Calculated properties

crystal & case & theory & remark & thermodynamic transition level ε(+6/+4) relative to the valence band maximum of amorphous InGa$_3$Zn$_2$O$_8$ [eV] \\
\hline
N replacing O, plus added H, near the interface of an amorphous Al$_2$O$_3$ layer on amorphous InGa$_3$Zn$_2$O$_8$ & within non-crystalline InGa$_3$Zn$_2$O$_8$, 0.2 Å from interface no. 1 & HISS & one site in one model; the passivant doesn't stay bonded at the defect; includes a wider rearrangement of the stack; an unsure charge correction; its depth differs with its charge; the same calculation in HSE06 missed its lab check & 2.22 \\